Simulation summary

DD-PBE0 on HSE06 geometries run on β-Si3N4 (P63/m), vacancy of N, charge 0, spin 1/2, on the N site with 3 Si at a mean 1.73 Å, about Cs symmetry, nucleus: Si with 3 N at 1.73 to 1.74 Å, with the most spin finished: net spin within the atom's Voronoi cell = 0.444 electrons
r2SCAN+rVV10//rev-vdW-DF2 run on Mo(cyclo[CCHCHCHCHCH])(C6H6) adsorbed on Mo/N-terminated β-Mo2N(001) (remark: the same calculation in rev-vdW-DF2 missed its lab check) finished: energy of formation from Mo(s), CH4(g) and H2(g) = 11.35 eV
HSE06 on r2SCAN+rVV10 geometries run on wurtzite GaN with Gd on 4.17% of the cation sites, stress-free, one quasi-random Ga46Gd2N48 cell, uniform polarization reversal through the layered hexagonal structure (remark: 4f levels left out) finished: computed bandgap (at the transition state) = 2.61 eV
ωB97M-V//ωB97X-D3(BJ) run on the gas-phase dissociation TiF4(PMe3)⁻ → TiF3(PMe3)⁻ + F (remark: not checked against measurements) finished: D(0 K) = 6.24 eV
rev-vdW-DF2 run on amorphous SiO2 with 4.1 OH/nm², band of the scissor of CH2 bonded to C and Si (one mode per cell) at the reacting site after the step O-H* + Si(nPr)Cl3 → O-Si(nPr)Cl2* + HCl, cell area 1.5 nm² (remark: not checked against measurements; one small patch, and a learned potential made the glass; the product may have lower forms) finished: absolute IR intensity A per cell (E-field perpendicular to the surface) = 0.0 km/mol
ωB97M-V//ωB97X-D3(BJ) run on gaseous HfCpF, name: (cyclopentadienyl)fluorohafnium (remark: spin-contaminated; not a one-electron transition, so may not be a spectrum's first strong band) finished: Hf 6s character of the orbital vacated on vertical ionization = 54 %, Hf 5d character of the orbital vacated on vertical ionization = 41 %, root-mean-square orbital radius r_rms of the electron removed by vertical ionization = 1.8 angstrom
r2SCAN on r2SCAN+rVV10 geometries run on bare Ru(0001) surface, surface Ru atom (bonded to 9 Ru, and to N of the adsorbate; 0.4 Å above the adsorbate-free surface's top heavy atom) beside reacted NF3 (split into N (on Ru) and 3 × F (on Ru)), 0.99 nm⁻² coverage (remark: other products may be lower) finished: Ru Bader charge (ground state) = 0.41 e, net Bader charge of the core-ionized ruthenium atom, core-hole charge included = 0.04 e
RPBE//rev-vdW-DF2 run on cyclo[CH2CH2CH2CHCH] adsorbed on Al-terminated RuAl(100) (remark: the same calculation in rev-vdW-DF2 missed its lab check) finished: adsorption energy E_ads (negative = bound) = -0.21 eV, formation energy w.r.t. CH4(g) + H2(g) = 5.16 eV
RPBE//rev-vdW-DF2 run on intermetallic ZrAl3 (I4/mmm, no. 139), (103) slab, outer planes as cut: Al/Al/Al/Zr at depths of 0.0/0.4/0.8/1.2 Å, axes: 4.0 × 4.0 × 17.3 Å (remark: not checked against measurements) finished: surface energy γ (at mid-range chemical potentials) = 1.54 J m-2
HSE06 on r2SCAN geometries run on a-InZnO (In:Zn = 1:3), Zn atom (bonded to 4 O; 3.12 Å from the defect) at interstitial H (charge +1; as a hydroxyl; nearest metals Zn at 2.3 Å, Zn at 2.4 Å, Zn at 2.4 Å, Zn at 2.6 Å and Zn at 2.6 Å) (remark: such values missed their lab check; a learned potential made the glass) finished: ⁶⁷Zn NQCC (C_Q) = -20.4 MHz
r2SCAN+rVV10 run on anatase (TiO2)_8 containing 3 substitutional Ge at Ti positions, SQS, no configurational averaging, zero stress, space group: P2 (remark: not checked against measurements) finished: ECN of Ti = 6, maximum deviation of titanium from its ideal crystallographic position = 0.04 angstrom, maximum deviation of oxygen from its ideal crystallographic position = 0.09 angstrom
DFT-PBEsol run on NbNiAs (Pnma), r2SCAN structure, axes b < a < c finished: Fermi velocity averaged over the Fermi surface = 3.97 ×10⁵ m/s